Simulation summary

Ca2Zn4GeSi3 (P-4m2) by MS-PBEl → N(E) within ~0.4 eV of EF 0.187 states/eV per atom
BaZn₂Ge₂O₇ (Cmcm, no. 63) by DFT (r2SCAN) → CBM effective mass 0.38 mₑ
cubic ZnS, As(Zn) center, 1-in-27 replacement by HLE16 → total spin magnetic moment of the cell 0.994 μ_B, largest local spin magnetic moment μ_spin 0.477 μ_B
(001) α-Ta surface, slab thickness = 14.8 Å by EAM (force field) → γ_surf 2.28 J m-2 [expt.: Ta (bcc, Im-3m): mean surface energy 2.9 J/m² (best value, extrapolated to 0 K)]
Ra₄Mg₄Sb₃PH₄ (P3m1, no. 156) by DFT (r2SCAN) → RaMgPH–RaMgSbH mixing energy (P3m1 endmembers as reference) 5.419 meV atom⁻¹
V₈CdIr₇ (Fmmm, no. 69), near pair by hybrid DFT (HSE06) → N(E) within ~0.4 eV of EF 0.606 states/eV per atom
(110) YAg₂Al surface (Fm3̄m, no. 225), slab thickness = 4.8 Å by hybrid DFT (HSE06) → work function 3.40 eV
(112̄0) Hf₂Ni₄ZnGa surface (P3̄m1, no. 164), slab thickness = 10.1 Å by vdW-DF3-opt2 → work function 4.65 eV